Simulation summary

Mn2Co in I4/mmm by DFT (r2SCAN) => density 7.44 g/cm³, cohesive energy 3.94 eV/atom, states at Fermi level 0.15 per eV per atom
BGaO5Zn2 in #55, (001) surface by DFT (r2SCAN) (remark: may be polar) => surface energy 1.4 J/m2
Cl2Mg2O2 in #164 by r2SCAN+rVV10 => formation energy -2.0 eV/atom
Yb2LuNbO6 in P21/c by DFT (r2SCAN) => magnetic moment 0.0 μB/atom
AsCa4LaTe4 in #87 by r2SCAN+rVV10 => shear modulus 30 GPa, Young's modulus 73 GPa
spinel ZFO by hybrid DFT (HSE06) => magnetic moment 1.4 μB/atom
GeO33Sn7W8 in #1 by r2SCAN+U => formation energy -1.9 eV/atom
C16CuLi31N32 in #121 by DFT (r2SCAN) => bulk modulus 54 GPa